Zr₃Ta₂AlC₂ (P3m1) by SevenNet-0 (machine-learned potential) -> cell volume per atom 17.0 Å³/atom
GaAl₂As₃ (P31m), cell parameters taken from GaAl₂P₃ by HSE -> calculated direct gap Eg,dir 2.411 eV
Ga₄Al₄TeSe₇ (P3m1), -2% uniaxial deformation along [112̄0] by PET-MAD-S 1.6+D3(BJ) (machine-learned potential) -> minimum optical phonon frequency ω_min at the Γ point (imaginary modes negative) 11.98 1/cm
L12 TiAl3 (Pm-3m) by GGA-PBEsol -> average DOS within approximately ±0.4 eV of the Fermi level 0.567 states/eV per atom, isotropic shear modulus μ (Hill approximation) 74.54 GPa, Hill Young's modulus EH 183.0 GPa, maximum zone-centre phonon frequency ω_max of the modelled cell 353.3 1/cm, Poisson's ratio from the Hill-averaged bulk and shear moduli 0.227, aggregate compressional wave velocity VP 7.800 km/s [observed: TiAl3 (DO_22, I4/mmm): Young's modulus 216 GPa (298 K); TiAl3 (I4/mmm): Poisson's ratio 0.18; TiAl3 (tI8, I4/mmm): shear modulus 93 GPa (polycrystal, average of single-crystal constants)]
LaScCu₂O₂Te₂ (P4mm) by SevenNet-l3i5 (machine-learned potential) (remark: without LO-TO splitting) -> highest optical phonon frequency at Γ 405 1/cm
Nb2VRh (P4/mmm), +4.5% biaxial strain in the (001) plane by r²SCAN -> out-of-plane strain ε⊥ for the (001) orientation -4.018 %
PtSi₄C₄Sn (P3m1), +0.5% equibiaxial strain in (112̄0) by PET-OMat-S (machine-learned potential) (remark: without LO-TO splitting) -> highest optical phonon frequency at Γ 863 1/cm
HfAgZn₂ (F4̄3m) by optB86b-vdW -> average DOS within approximately ±0.2 eV of the Fermi level 0.363 states/eV per atom, ⟨vF⟩ 6.716 10⁵ m/s
Mg₃Ta₂O₈ (R3̄m) by revM11 -> calculated band gap 11.82 eV
MgCd₂PClI₂ (Pm) by EV93 -> ⟨ε∞⟩ 4.356, n_avg (long-wavelength limit, mean over directions) 2.087
Cd₄SSeTe₂ (P3m1) by PET-OMAD-S (machine-learned potential) -> c44 12.49 GPa, Poisson's ratio from the Hill-averaged bulk and shear moduli 0.356, aggregate compressional wave velocity VP 3.402 km/s, transverse elastic wave velocity in the polycrystal 1.610 km/s, Debye temperature (elastic) 173.2 K
InGa₂NSb₂ (Cm) by GGA-PBEsol -> minimum optical phonon frequency ω_min at the Γ point (imaginary modes negative) 39.85 1/cm